Within scalar-relativistic r2SCAN, the sodium–germanium neutral-atom pair in isolation (lowest state found, V(r)/(Z_1Z_2e²/4πε_0r)) (remark: not checked against measurements) is found to have a Coulomb screening function at an internuclear distance of 1.6 Å of 0.00175, a Coulomb screening function at an internuclear distance of 1.8 Å of 0.000778, a Coulomb screening function at an internuclear distance of 2 Å of 0.000110, a Coulomb screening function at an internuclear distance of 2.2 Å of -0.000331 and a Coulomb screening function at an internuclear distance of 2.4 Å of -0.000603. Within HSE06 ΔSCF on r2SCAN+rVV10 geometries, a Cl atom (bonded to Si; Cl-Si 2.19 Å) of intact adsorbed Si2Cl6 on bare non-crystalline InGaZnO4 (at a coverage of 0.86/nm²) (remark: its lab check passed, but had no case like this; one small patch, and a learned potential made the glass; at best metastable, as a reacted form is lower) is found to have a binding energy Eb of the chlorine 2p3/2 level with respect to the vacuum level of the surface without adsorbates (calibrated to one measured line) of 204.51 eV. Within rev-vdW-DF2//r2SCAN+rVV10, the etch step (*O)2SiF2 + HCOOH(g) → (*O)SiF2(OCHO) + *OH (HCOOH breaking the Si-O back bond; once the site has reacted with 1 HF) on α-cristobalite SiO2(101) surface with 4.9 single silanols/nm² (computational cell spanning 1.63 nm² in the surface plane) (remark: r2SCAN+rVV10 missed its lab check on barriers; a higher saddle may lie on the way) is found to have an activation energy from the adsorbed state of 0.77 eV, an E(TS) − E(separated reactants) of 0.15 eV, an activation energy of the reverse reaction of 0.06 eV and a largest energy rise from any state to a later one on the reaction profile (overall barrier) of 0.77 eV. Trimethylgallium adsorbed on a full inhibitor layer of aniline (bound by aniline → C6H6N* + ½ H2; 2.6 per nm²), less one molecule per cell, on bare Mo(110) (1.54 nm² cell) was studied in rev-vdW-DF2//r2SCAN+rVV10 (remark: not checked against measurements), where its molecular adsorption energy (negative if bound) equals -1.65 eV. wurtzite Al0.67Sc0.33N alloyed with Ga at 8.33% of the cation sites (Al28Sc16Ga4N48 SQS (one configuration), (0001) film strained biaxially by -1%, homogeneous +P to -P or reverse switching through the layered hexagonal structure) was studied in r2SCAN+rVV10, where its spontaneous polarization Ps (half the switched charge along c) equals 117.9 μC/cm², its mean anion displacement relative to the cations equals 1.136 Å and its effective charge per anion over the polarization reversal path equals -2.98 e. One impact of a neutral 14 eV Ar atom on (0001) facet of a graphite crystal (incidence angle 60° from the surface normal, impact parameters 1.74 and 1.03 Å to two top-layer C atoms, slab at 0 K, depth measured from the topmost host atom, positive inward) was studied in r2SCAN molecular dynamics (remark: one trajectory, not a mean), where its ΔPE at 1.3 fs equals -0.03 eV, its ΔPE at 9.2 fs equals 0.00 eV, its ΔPE at 17.1 fs equals 0.12 eV, its ΔPE at 25.1 fs equals 0.58 eV, its ΔPE at 33.3 fs equals 1.58 eV and its ΔPE at 41.9 fs equals 2.42 eV. Lu-doped monoclinic ZrO2 (P21/c) with Lu on 18.8% of cation sites and charge-compensating vacancies on 4.69% of O sites (cell and ions relaxed to zero stress, single Zr26Lu6O61 SQS cell) was studied in r2SCAN+rVV10 (remark: the monoclinic phase is strongly distorted), where its volumetric mass density equals 6.435 g/cm3 and its effective polar phonon frequency ω_eff equals 328 cm-1. the surface reaction BH2N(C(CH3)(NCH3))(CH3)(ads) → BHN(C(CH3)(NCH3))(CH3)(ads) + H(ads) on Ru(0001) was studied in RPBE//rev-vdW-DF2, where its intrinsic activation energy of the surface step, from the adsorbed reactant equals 0.16 eV and its apparent activation energy relative to the gas-phase reactant equals -1.17 eV.